Calculated properties

Bi2ScSbS3Te3 [Cm] | r2SCAN+rVV10 (remark: doubtful: it includes the strain energy of another functional's geometry) | formation energy referenced to the Cm phases of Bi2Sb2S3Te3 and Bi2Sc2S3Te3 -20.71 meV per atom